Computed values

[r2SCAN] Mo in Im-3m, cleavage on the (211) plane, cut between atomic planes 1.29 Å apart: energy per unit area to pull the two half-crystals rigidly apart by 0.15 Å = 0.161 J m⁻², energy per unit area to pull the two half-crystals rigidly apart by 0.3 Å = 0.548 J m⁻², energy per unit area to pull the two half-crystals rigidly apart by 0.45 Å = 1.064 J m⁻², energy per unit area to pull the two half-crystals rigidly apart by 0.6 Å = 1.639 J m⁻², energy per unit area to pull the two half-crystals rigidly apart by 0.66 Å = 1.875 J m⁻², energy per unit area to pull the two half-crystals rigidly apart by 0.8 Å = 2.423 J m⁻²